Calculated properties

MACE-MPA-0 (machine-learned potential) run on WMoC (Pca21, #29), -0.8% strain applied along the [001] axis finished: strain energy = 0.805 meV per atom, uniaxial stress σ (positive in tension) = -2.575 GPa
r²SCAN run on lanthanum yttrium oxide (R-3, #148), +0.75% isotropic strain within the (11-20) plane finished: strain energy = 0.956 meV per atom, half-trace of the in-plane stress tensor (compression negative) = 1.262 GPa
PET-OMat-S (machine-learned potential) run on CdIn4P4S (R3m, #160), +2% isotropic strain within the (0001) plane finished: strain energy = 7.510 meV per atom, half-trace of the in-plane stress tensor (compression negative) = 2.238 GPa
PET-OMat-S (machine-learned potential) run on FeCoPtNi (P2/m, #10), +1% isotropic strain within the (100) plane finished: strain energy = 2.836 meV per atom, half-trace of the in-plane stress tensor (compression negative) = 3.589 GPa
PET-MAD-S 1.6+D3(BJ) (machine-learned potential) run on InGa5P2Sb4 (P3m1, #156), -0.75% isotropic strain within the (0001) plane finished: strain energy = 1.118 meV per atom, half-trace of the in-plane stress tensor (compression negative) = -0.922 GPa
r²SCAN run on TiO2(B) (C2/m), +6.75% shear strain between [001] and [010] finished: strain energy = 10.76 meV per atom, shear stress component = 4.292 GPa
PET-OMAD-S (machine-learned potential) run on Sn5S2SeTe2 (R-3m, #166), +1.6% isotropic strain within the (0001) plane finished: strain energy = 2.103 meV per atom, half-trace of the in-plane stress tensor (compression negative) = 0.730 GPa
PET-OMAD-S (machine-learned potential) run on Zr4N3 (Cmmm), -1.2% biaxial strain in the (001) plane finished: strain energy = 4.333 meV per atom, half-trace of the in-plane stress tensor (compression negative) = -4.329 GPa